First-principles data

compound, case, method, remark, molecular adsorption energy (negative if bound) [eV]
clean TiN (100) facet, "bis(cyclopentadienyl)ruthenium adsorbed on a full inhibitor layer of trimethoxy(propyl)silane (bound by Si(nPr)(OMe)3 → SiC5H13O2* + CH3O*; 1.7 per nm²), less one molecule per cell,, cell footprint 1.78 nm²", optB88-vdW//r2SCAN+rVV10, not checked against measurements, -1.03
pristine Cu(111), "(cyclopentadienyl)tris(dimethylamido)hafnium adsorbed on a full inhibitor layer of acetylacetone (enol) (bound by Hacac → C5H7O2* + ½ H2; 2.7 per nm²), cell footprint 1.48 nm²", rev-vdW-DF2//r2SCAN+rVV10, "not checked against measurements; the inhibitors move aside, over an unknown barrier", -0.62
pristine Ru(0001), "(cyclopentadienyl)tris(dimethylamido)hafnium adsorbed on a full inhibitor layer of butylamine (bound by BuNH2 → C4H10N* + ½ H2; 2.5 per nm²), cell footprint 1.57 nm²", r2SCAN+rVV10, not checked against measurements, -0.88
amorphous Al2O3 with 7.2 OH per nm², "tetrakis(ethylmethylamido)hafnium adsorbed, 2.22 nm² cell", rev-vdW-DF2//r2SCAN+rVV10, not checked against measurements; includes a surface proton's move; one patch of a glass that a learned potential made; the slab has a lower form, -1.37
pristine Mo(110), "MoCl5 adsorbed on a full inhibitor layer of trimethylamine (bound by NMe3 → C3H8N* + ½ H2; 3.3 per nm²), less one molecule per cell,, cell footprint 1.54 nm²", rev-vdW-DF2//r2SCAN+rVV10, not checked against measurements, -5.29
amorphous Si3N4 with 4.3 NH2 and 4.3 NH per nm², "BCl3 adsorbed, 1.16 nm² cell", ωB97M-V//r2SCAN+rVV10, not checked against measurements; includes a surface proton's move; one patch of a glass that a learned potential made; the slab has a lower form, -1.88
a-HfO2 with a surface OH coverage of 6.7 per nm², "H2 adsorbed on a full inhibitor layer of 3-hexyne (bound by hexyne + H* → C6H11*; 2.5 per nm²), cell footprint 1.19 nm²", r2SCAN+rVV10, this method missed its lab check on layers' densities and losses; one patch of a glass that a learned potential made, -0.12
"amorphous SiO2 with 4.1 OH per nm², carrying the product of O-H* + WF6 → O-WF5* + HF", "H2 adsorbed, 1.45 nm² cell", rev-vdW-DF2//r2SCAN+rVV10, not checked against measurements; one patch of a glass that a learned potential made; the reference surface relaxed to a lower form; the slab has a lower form, -0.05
pristine W(110), "ethanethiol adsorbed, cell footprint 1.13 nm²", optB88-vdW//r2SCAN+rVV10, not checked against measurements, -1.67
Si(100)-(2×1):H with one H per dimer atom, "Si3H8 adsorbed, cell footprint 1.18 nm²", ωB97M-V//r2SCAN+rVV10, not checked against measurements, -0.62
hydroxylated m-ZrO2(-111) with 4.5 × 10¹⁴ bridging OH/cm², "tricarbonyl(trimethylenemethane)ruthenium adsorbed on a full inhibitor layer of butanal (bound by butanal + H* → C4H9O*; 3.0 per nm²), less one molecule per cell,, cell footprint 1.33 nm²", ωB97M-V//r2SCAN+rVV10, not checked against measurements, -1.07
a-Ta2O5 with a surface OH coverage of 4.7 per nm², "HfCl4 adsorbed on a full inhibitor layer of butanethiol (bound by BuSH + OH* → C4H9S* + H2O; 3.1 per nm²), cell footprint 1.27 nm²", optB88-vdW//r2SCAN+rVV10, not checked against measurements; one patch of a glass that a learned potential made; the slab has a lower form, -1.43